r2SCAN run on glassy InGaZnO4, O atom (bonded to 2 In, 1 Ga and 1 Zn; 3.98 Å from the defect) at an O vacancy (charge 0; the missing O was bonded to 2 In, 1 Ga and 1 Zn; nearest metals In at 1.9 Å, Zn at 2.0 Å, Ga at 2.0 Å, In at 2.1 Å and Zn at 3.3 Å) (remark: not checked against measurements; a learned potential made the glass; with the core hole its sign may differ) finished: initial-state O 1s binding energy relative to the average for oxygen in the defect-free film = 0.31 eV, change in the atom's initial-state O 1s binding energy on introducing the defect = 0.11 eV
r2SCAN run on Si substituting for Co at the coincidence interface of Si-terminated CoSi2(111) with bcc Ta(110), substituting on the most open Co site, one antisite atom per 1.22 nm², matched at 5:8 surface cells, rotated by 24.7°, Ta strained by 0.5% and -1.5% (remark: not checked against measurements; an idealized interface, with no sites tried inside the Ta) finished: segregation energy relative to a substitutional site in bulk CoSi2 (negative = favorable segregation) = -0.04 eV
r²SCAN+rVV10 run on bare TiN(100), HfCl4 adsorbed on a full inhibitor layer of butanethiol (bound by BuSH → C4H9S* + ½ H2; 5.6 per nm²), 1.78 nm² cell (remark: not checked against measurements; the reference layer relaxed to a lower form) finished: adsorption energy of the intact molecule, negative when bound = -0.33 eV
PBEsol on rescaled r²SCAN geometries run on V2AlC (vanadium aluminum carbide) in #194, hydrogen trapped by the carbon vacancy, H adjacent to 6 V, relative to the defect-free crystal and gas-phase H2, pure C as reservoir for the removed C (remark: not checked against measurements) finished: solution energy without ZPE correction = 1.52 eV, energy of solution corrected for zero-point vibrations using r2SCAN frequencies = 1.56 eV
optB88-vdW//rev-vdW-DF2 run on reaction N(CH3)2* → CH3NCH2* + H* on Si-terminated tetragonal MoSi2(112) precovered with 1.6 N(CH3)2 per nm², surface cell area 1.24 nm² (remark: not checked against measurements) finished: ΔE_rxn (species adsorbed separately) = 0.33 eV
PBEsol ΔSCF on r²SCAN+rVV10 geometries run on clean NiSi(010) surface (indexed in Pnma with b as the shortest axis), C atom (bonded to O and W; one of 3 alike) of intact adsorbed W(CO)6, surface concentration Γ = 0.89 nm⁻² (remark: its lab check passed, but had no case like this; the thin slab distorts; the surface is metastable, as it has a lower form; a bond of the surface opens) finished: C 1s core-electron binding energy (CEBE) from E_F on a scale anchored to one measured line = 285.99 eV
one-shot HSE06 on r²SCAN+rVV10 orbitals and geometries run on unsupported ultrathin film of alpha-phase Ga2O3 (corundum, R-3c) consisting of 6 cation layers parallel to (0001), indexed in a 5.0 × 5.0 × 13.4 Å basis, double-sided H2O adsorption, 1 per side per 22 Å² cell (remark: not checked against measurements; sensitive to the arrangement of H) finished: ionisation energy minus that of the adsorbate-free film (taken from the bulk valence band edge, mean of both sides) = 0.76 eV
optB88-vdW//rev-vdW-DF2 run on surface reaction cyclo[CH(SiCl2)CHCHCHCH](ads) → Cp(ads) + SiCl2(ads) on δ-Ni2Si(100) with Ni termination (b < a < c setting) (remark: the same calculation in rev-vdW-DF2 missed its lab check) finished: activation energy from the adsorbed reactant = 1.23 eV
ωB97M-V/C-PCM//B3LYP-D4 run on wet-etch step in which aqueous OH⁻ breaks the Ga-As bond of the GaAs cluster model Ga(OH)2(H2O)-AsH2, 1 further explicit water, etchant at 1 mol/L, an alternative to the lowest path found, hydrolysis (remark: this method missed its lab check; the metal has fewer neighbors than in many solids, so may react far more easily than its film; the metal may hold too few waters; with so few waters the separated reactants lie too high, so the etchant seems too reactive; ωB97M-V's barriers on metals are below measured ones) finished: effective activation Gibbs energy at 25 °C (maximum rise above the lowest preceding minimum, reactants included) = 155.4 kJ/mol
harmonic transition-state theory on rev-vdW-DF2 run on Ru(PF3)5(a) → Ru(PF3)4(a) + PF3(a) on oxygen-precovered ruthenium (0001) at 7.5 O nm⁻², surface cell area 1.59 nm² (remark: this method missed its lab check on clean surfaces' barriers) finished: base-10 logarithm of the forward reaction rate constant in s⁻¹ at 200 °C = 2.1, base-10 logarithm of the forward reaction rate constant in s⁻¹ at 300 °C = 3.9, base-10 logarithm of the forward reaction rate constant in s⁻¹ at 400 °C = 5.2, log10 of the reactive sticking probability at 300 °C, assuming no blocking by the layer = -8.7
PBEsol ΔSCF on r²SCAN+rVV10 geometries run on dried amorphous SiO2, with strained, exposed Si and 1.4 free OH per nm², C atom (in C4H10Ga; bonded to 2 H, C and Ga; one of 2 alike) of reacted GaEt3 (split into C4H10Ga (on O) and C2H5 (on Si)), coverage 0.69 per nm² (remark: not checked against measurements; one small patch, and a learned potential made the glass; the surface is metastable, as it has a lower form; other products may be lower) finished: core-level C 1s binding-energy shift (relative to C bonded to 2 H, C and Ga in gaseous GaEt3) = 0.04 eV
HSE06 run on zinc-blende ZnSe, cobalt substituting for zinc (Co(Zn)) finished: shortest Co–Se bond length, q = 0 = 2.44 angstrom, cobalt displacement from the lattice site in the 0 charge state = 0.03 angstrom
one-shot HSE06 on r²SCAN+rVV10 orbitals and geometries run on (10-10)-cut slab of B4 (wurtzite, P63mc) GaN with 6 cationic layers and vacuum on both sides, 2×1 slab, coverage of 1 H2O per 33 Å² on each face (remark: not checked against measurements; sensitive to the arrangement of H) finished: ionisation energy minus that of the adsorbate-free film (taken from the bulk valence band edge, mean of both sides) = -1.53 eV
a collision-limit estimate on ωB97M-V//PBE0-D3(BJ) run on gas-phase reaction AsCl2(NiPr2) → AsCl2 + NiPr2 (remark: not checked against measurements) finished: upper-bound log10 k(p→∞) at 200 °C, with k in s⁻¹ = -7.0, upper-bound log10 k(p→∞) at 300 °C, with k in s⁻¹ = -2.2, upper-bound log10 k(p→∞) at 400 °C, with k in s⁻¹ = 1.0
DD-r²SCAN + one-dimensional multiphonon theory with HSE06 coupling run on cubic BAs in F-43m, vacancy of B, net spin 3 μB at charge 0 and 2 μB at charge -1 (remark: the spin is unsure; from an extrapolated curve; other routes probably dominate; such values missed their lab check badly, and real capture can be far faster) finished: direct multiphonon hole capture cross-section at 300 K, charge state -1 = 2.1e-19 cm²
r²SCAN+rVV10 run on freestanding (100)-oriented monoclinic Hf0.5Zr0.5O2 (P21/c) thin film with a thickness of 3 cation layers, plane-by-plane Hf/Zr ordering, uncovered surfaces (remark: not checked against measurements; it may have no barrier to the lower form; only metastable) finished: effective coordination number in cation layer 1, counted from the surface with the higher vacuum level = 5.3, effective coordination number in cation layer 2, counted from the surface with the higher vacuum level = 6.6, effective coordination number in cation layer 3, counted from the surface with the higher vacuum level = 4.5